cristobalite-type germanium dioxide [P4<sub>1</sub>2<sub>1</sub>2, No. 92] by optB86b-vdW -> theoretical bandgap energy 3.58 eV [lab value: GeO2 (rutile, P42/mnm): optical gap = 5.35 eV (direct-allowed transition)]
ordered W<sub>0.5</sub>Mo<sub>0.5</sub>Se<sub>0.125</sub>S<sub>0.125</sub>Te<sub>1.75</sub> [P1, No. 1] by M05 -> theoretical bandgap energy 1.82 eV
InMgCa [P4/nmm, No. 129], (100) facet, 13.3 Å film by HSE06 -> theoretical bandgap energy 0.00 eV
Rh<sub>5</sub>Ti<sub>4</sub>Sc [P4/mmm, No. 123], (110) facet, 8.4 Å film by HSE12s -> theoretical bandgap energy 0.00 eV